Calculated properties

When the Pt$_{6}$MnTi$_{5}$(001) surface (Immm) (d$_{slab}$ = 11.8 Å) is calculated with r2SCAN+rVV10 (remark: doubtful: it includes the strain energy of another functional's geometry), the surface energy σ is 2.58 J m⁻². When the PtRh(110) surface (I4$_{1}$/amd) (d$_{slab}$ = 6.8 Å) is calculated with HSE12s, the calculated E$_{gap}$ is 0.00 eV.